Compound	Symmetry	Case	Theory	Remark	Result
SrNi(SeO4)2	R-3	-	hybrid DFT (HSE06)	-	electronic part of the relative permittivity (εel) 3.14; refr. index 1.77; Δn 0.049; below-gap reflectance 0.077; high-frequency polarizability α∞ 15.1 Å³ per formula unit
NaCa4(BO3)3	Ama2	electrons	r2SCAN with spin–orbit coupling	-	maximum power factor per unit relaxation time (PF/τ) at room temperature 3.1 ×10¹⁰ W/(m K² s); maximum power factor per unit relaxation time (PF/τ) at 600 K 8.8 ×10¹⁰ W/(m K² s); maximum power factor per unit relaxation time (PF/τ) at 900 K 15 ×10¹⁰ W/(m K² s)
Zn2SnSe4	I-4	-	DFT (r2SCAN)	signs depend on the cell's orientation	d14 (SHG) -51.2 pm/V; d31 (SHG) -8.74 pm/V
Cu2ZnIn2S5	Cm	-	DFT (r2SCAN)	-	⟨ε∞⟩ 8.13